compound; space group; case; method; remark; result
Cd4SnTe5; R-3m; -; DFT-PBEsol; -; near-Fermi-level density of states (DOS, window half-width ≈ 0.2 eV) 0.188 states/eV per atom
CoNi3Al2; P4mm; -; DFT-PBEsol; -; "near-Fermi-level density of states (DOS, window half-width ≈ 0.2 eV) 1.027 states/eV per atom; spin polarization near the Fermi level -34.77 %; maximum atom-resolved spin moment 0.533 Bohr magnetons"
VAg3; I4/mmm; -; DFT-PBEsol; not the ground state; "near-Fermi-level density of states (DOS, window half-width ≈ 0.2 eV) 1.208 states/eV per atom; average Fermi velocity 2.040 10⁵ m/s; spin polarization near the Fermi level 55.65 %; maximum atom-resolved spin moment 2.285 Bohr magnetons; MCA energy (positive for easy-axis anisotropy) 0.025 meV/atom; K_u 0.242 MJ/m³"
Y2Co4Si3P; P4mm; no spin; SOGGA; -; "near-Fermi-level density of states (DOS, window half-width ≈ 0.2 eV) 0.656 states/eV per atom; energy difference ΔE relative to the calculation started from ferromagnetic (FM) order 1.25 meV per Co atom"
Mo2GaC MAX phase; -; +4.5% shear strain between [1-100] and [11-20]; mBEEF; -; near-Fermi-level density of states (DOS, window half-width ≈ 0.2 eV) 0.541 states/eV per atom
HfNbO4; I-4m2; -; EV93; -; near-Fermi-level density of states (DOS, window half-width ≈ 0.2 eV) 0.876 states/eV per atom
FeRh4CuGa2; P4/mmm; -; DFT-PBEsol; -; "near-Fermi-level density of states (DOS, window half-width ≈ 0.2 eV) 0.486 states/eV per atom; spin polarization near the Fermi level -5.89 %; maximum atom-resolved spin moment 3.157 Bohr magnetons"
CoPd2NiSi4; Pm; -; WC; -; near-Fermi-level density of states (DOS, window half-width ≈ 0.2 eV) 0.270 states/eV per atom